DFT results

DFT-HSE06 run on Rb₂Ag₂CdHgSe₄ [C222, #21] finished: Θ_D (elastic) = 142.1 K
DFT-PBEsol run on CrRu₂ [C2/m, #12] finished: Θ_D (elastic) = 538.3 K
DFT-PBEsol run on HfPdGe [Pnma] finished: Θ_D (elastic) = 347.4 K
Stillinger-Weber (force field) run on Hg₃SSe₂ [Cc, #9] finished: Θ_D (elastic) = 176.9 K
EAM (force field) run on FePd₃Ag [C2/m, #12] finished: Θ_D (elastic) = 274.2 K
SevenNet-0+D3(BJ) (machine-learned potential) run on Zn₄CdS₄Se [I-4, #82] finished: Θ_D (elastic) = 280.8 K
DFT-r2SCAN run on Sc₆Te₃S₂ [C2, #5] finished: Θ_D (elastic) = 297.8 K
PET-OMat-S (machine-learned potential) run on Au₄Ag₂CdSn₂ [Cm, #8] finished: Θ_D (elastic) = 121.7 K
MACE-MPA-0 (machine-learned potential) run on Ba₂Ga₂O₅ [C2/m, #12] finished: Θ_D (elastic) = 353.1 K
DFT-r2SCAN run on SrAlGaS₄ [I222, #23] finished: Θ_D (elastic) = 326.8 K
DFT-PBEsol run on Ta₂NbW₃ [Cmmm, #65] finished: Θ_D (elastic) = 287.4 K
PET-OMat-S (machine-learned potential) run on MgCrAlO₄ spinel [Imma, #74] (remark: doubtful: it relaxed to a cell whose proportions differ from the given one's by over 8%) finished: Θ_D (elastic) = 658.5 K